Calculated properties

## BaCu2Sb2 in P4/nmm, neutral Sb vacancy (4-fold site), 30-atom cell, from the pure elements
PBEsol results
defect formation energy: 1.10 eV

## Al3 Mg2 Rh1 in #194, V_Mg^0 defect, 36-atom cell, from the pure elements
r²SCAN results
defect formation energy: 1.79 eV